Simulation summary

TiSi (space group Pnma), free-standing 1.09 nm thick (010) film, 6-layer slab at 300 K, current in the [001] direction, from site projections within atomic spheres
functional: r2SCAN meta-GGA
fraction of the ballistic conductance carried by layer 1 from the top (Ti/Si): 27.4 %
fraction of the ballistic conductance carried by layer 2 from the top (Ti/Si): 11.3 %
fraction of the ballistic conductance carried by layer 3 from the top (Ti/Si): 11.4 %

gas-phase dissociative ionization e⁻ + ZnMeI → ZnI⁺ + CH3 + 2 e⁻
functional: PBE0-D3(BJ)//ωB97X-D3(BJ)
remark: not checked against measurements
E_th (thermochemical, 0 K): 11.30 eV

amorphous mixed oxide of indium, gallium and zinc in the atomic proportions 3:1:1, Zn atom (neighbours O at 1.88, 1.90, 2.06 and 2.09 Å; H at 2.04 Å; nearest metal Zn at 2.76 Å; 2.04 Å from the defect) at interstitial H (charge 0; as H on metal; nearest metals Zn at 1.7 Å, Zn at 2.0 Å, In at 2.9 Å, In at 3.0 Å and In at 3.2 Å)
functional: HSE06 on r²SCAN geometries
remark: a learned potential made the glass; the structure isn't a minimum in HSE06; this form is never the stable one in HSE06
spin-up minus spin-down s-electron count in the atomic PAW sphere: -0.006 electrons
n_p↑ − n_p↓ within the atomic PAW sphere: -0.003 electrons
net spin of d character in the atom's projector augmented-wave sphere: 0.016 electrons

CCC on the (211) surface of iridium
functional: rev-vdW-DF2
minimum adsorbate–surface C–Ir distance: 1.91 Å
length of the longest C-C bond within the adsorbed species: 1.41 Å

Si in place of one Pt atom in the top plane of the Pt(111) surface
functional: rev-vdW-DF2
signed vertical distance of Si above the clean slab's top atoms: -0.28 Å
off-center displacement of Si: 0.28 Å
Si–Pt nearest-neighbour distance: 2.54 Å
Bader effective charge of Si: 0.90 e
largest shift in a host atom's position: 0.05 Å

MeCpH adsorbed on Ru(0001), MeCpH: 1-methylcyclopentadiene
functional: RPBE//rev-vdW-DF2
remark: the same calculation in rev-vdW-DF2 missed its lab check on binding energies
harmonic Gibbs free energy of adsorption at 10 Pa and 200 °C: 0.71 eV
harmonic Gibbs free energy of adsorption at 10 Pa and 300 °C: 1.00 eV
harmonic Gibbs free energy of adsorption at 10 Pa and 400 °C: 1.28 eV

a free-standing (100) film of 6 cation layers cut from monoclinic (P21/c) ZrO2, bare
functional: r²SCAN+rVV10
remark: not checked against measurements
average cation Bader charge in cation layer 1 from the surface (averaged over both surfaces): 2.58 e
average cation Bader charge in cation layer 2 from the surface (averaged over both surfaces): 2.66 e
average cation Bader charge in cation layer 3 from the surface (averaged over both surfaces): 2.67 e

Ti(CH₃)₂* dissociation into Ti(CH₃)* and CH₃* on the N/Ti-terminated TiN(100) surface
functional: harmonic transition-state theory on rev-vdW-DF2
remark: this method missed its lab check on barriers
log10 of the forward rate coefficient in s⁻¹ at 200 °C: -1.9
log10 of the forward rate coefficient in s⁻¹ at 300 °C: 1.1
log10 of the forward rate coefficient in s⁻¹ at 400 °C: 3.2
log10 of the backward rate constant in site⁻¹ s⁻¹ at 300 °C and unit coverages: 12.3

the reaction H2O* + Cl* → HCl* + OH* on Si-terminated tetragonal WSi2(112)
functional: RPBE//rev-vdW-DF2
remark: not checked against measurements
reaction energy E_rxn, non-interacting separate adsorbates: 0.30 eV

amorphous SiO₂ with 4.1 OH/nm², tricarbonyl(2,3-dimethylbutadiene)ruthenium adsorbed on a full inhibitor layer of acetic acid (bound by AcOH + OH* → C2H3O2* + H2O; 3.4 per nm²), less one molecule per cell,, slab cell with a surface area of 1.45 nm²
functional: optB88-vdW//r²SCAN+rVV10
remark: not checked against measurements; one patch of a glass that a learned potential made; the slab has a lower form
molecular adsorption energy (negative if bound): -0.97 eV

a 5-atom Cu cluster on monolayer 1T-PtSe2, unreacted with the surface
functional: DFT (PBEsol)
remark: the same calculation in r2SCAN+rVV10 missed its lab check; the flat form isn't level
energy of the heaped or upright form less the flat-lying form: 0.14 eV

Co_3 on clean GaN(101̄0), unreacted adsorbed state
functional: r²SCAN+rVV10
remark: this method missed its lab check; a much lower form may have been missed
energy of the heaped or upright form less the flat-lying form: 1.75 eV